Calculated properties

compound, symmetry, method, result
Mo2Te3Se, Pm, r²SCAN+rVV10, B/G 1.80; longitudinal speed of sound 3.07 km/s; transverse speed of sound 1.73 km/s; mean sound velocity vm 1.93 km/s; Debye temperature θD 196 K; theoretical minimum κL 0.42 W m⁻¹ K⁻¹
ordered YPt2Sn0.5Ge1.5, "P-4m2, tetragonal", DFT (r2SCAN), mean Bader atomic volume of yttrium 15.7 Å^3; mean Bader atomic volume of platinum 23.3 Å^3; mean Bader atomic volume of tin 18.5 Å^3; mean Bader atomic volume of germanium 15.9 Å^3
TiAsTe4, "C2/m, monoclinic", r²SCAN+rVV10, product of resistivity and electron mean free path along the least favourable axis 41.1 ×10⁻¹⁶ Ω m²
BaTiCuAs2, "I-4m2, tetragonal", DFT (r2SCAN), μ_Ti 0.61 Bohr magnetons